{"formula": "reaction Rh(acac)(cod)* + O* → Rh(acac)* + cyclo[CH(O)CH2CH2CHCHCH2CH2CH]* on Rh(211)", "case": "acac: acetylacetonate, cod: 1,5-cyclooctadiene", "xc": "harmonic transition-state theory on RPBE//rev-vdW-DF2", "remark": "the saddle is only one stage's, and another may be higher; a much lower path may exist; DFT didn't follow the whole path", "log10 of the forward rate constant in s⁻¹ at 200 °C, per site at unit coverages": -24.1, "log10 of the forward rate constant in s⁻¹ at 300 °C, per site at unit coverages": -17.7, "log10 of the forward rate constant in s⁻¹ at 400 °C, per site at unit coverages": -13.3, "log10 of the reverse reaction rate per site in s⁻¹ at unit coverages and 300 °C": -20.4}
{"formula": "elementary step BH2N(C(CH3)(NCH3))(CH3)* → BH2* + Me-amd* on the (10-15) surface of ruthenium", "case": "Me-amd: N,N'-dimethylacetamidinate", "xc": "harmonic transition-state theory on RPBE//rev-vdW-DF2", "log10(kf/s⁻¹) at 200 °C": 9.6, "log10(kf/s⁻¹) at 300 °C": 10.3, "log10(kf/s⁻¹) at 400 °C": 10.9, "log10 of the reverse reaction rate per site in s⁻¹ at unit coverages and 300 °C": 2.1, "reactive sticking coefficient at 300 °C (log10)": 0.0}
{"formula": "the reaction CHCHCHCC* + O* → CCHCHCC* + OH* on Mo(111)", "xc": "harmonic transition-state theory on optB88-vdW//rev-vdW-DF2", "remark": "the same calculation in rev-vdW-DF2 missed its lab check on barriers", "log10 of the forward rate constant in s⁻¹ at 200 °C, per site at unit coverages": 4.4, "log10 of the forward rate constant in s⁻¹ at 300 °C, per site at unit coverages": 5.9, "log10 of the forward rate constant in s⁻¹ at 400 °C, per site at unit coverages": 7.0, "log10 of the reverse reaction rate per site in s⁻¹ at unit coverages and 300 °C": 11.0}
{"formula": "surface reaction NH2* + O* → NH* + OH* on the Al-terminated (001) surface of θ-CuAl2", "xc": "harmonic transition-state theory on RPBE//rev-vdW-DF2", "remark": "the saddle has no imaginary mode on a rigid slab", "log10 of the forward rate constant in s⁻¹ at 200 °C, per site at unit coverages": 0.1, "log10 of the forward rate constant in s⁻¹ at 300 °C, per site at unit coverages": 2.3, "log10 of the forward rate constant in s⁻¹ at 400 °C, per site at unit coverages": 3.9, "log10 of the reverse reaction rate per site in s⁻¹ at unit coverages and 300 °C": 6.4}
{"formula": "reaction Ir(EtCp)(cod)* → Ir(EtCp)* + cod* on Ir(111)", "case": "cod: 1,5-cyclooctadiene", "xc": "harmonic transition-state theory on rev-vdW-DF2", "remark": "this method missed its lab check on barriers; DFT didn't follow the whole path", "log10(kf/s⁻¹) at 200 °C": -2.7, "log10(kf/s⁻¹) at 300 °C": 0.1, "log10(kf/s⁻¹) at 400 °C": 2.1, "log10 of the reverse reaction rate per site in s⁻¹ at unit coverages and 300 °C": -19.2, "reactive sticking coefficient at 300 °C (log10)": -6.7}
{"formula": "elementary step *TiBr4 → *TiBr3 + *Br on the Si/Ti-terminated (131) facet of TiSi2 (C54 structure, a < b < c)", "xc": "harmonic transition-state theory on r2SCAN+rVV10//rev-vdW-DF2", "remark": "the same calculation in rev-vdW-DF2 missed its lab check on barriers; it probably has a faster way to split", "log10(kf/s⁻¹) at 200 °C": 9.0, "log10(kf/s⁻¹) at 300 °C": 9.7, "log10(kf/s⁻¹) at 400 °C": 10.1, "log10 of the reverse reaction rate per site in s⁻¹ at unit coverages and 300 °C": 1.2, "reactive sticking coefficient at 300 °C (log10)": 0.0}
{"formula": "reaction cyclo[CCHCHCHCH]* → CHCHCHCHC* on Si-terminated tetragonal MoSi2(112)", "xc": "harmonic transition-state theory on r2SCAN+rVV10//rev-vdW-DF2", "remark": "the same calculation in rev-vdW-DF2 missed its lab check on barriers; the barrier may be too low, as DFT didn't follow the whole path", "log10(kf/s⁻¹) at 200 °C": 5.2, "log10(kf/s⁻¹) at 300 °C": 6.6, "log10(kf/s⁻¹) at 400 °C": 7.5}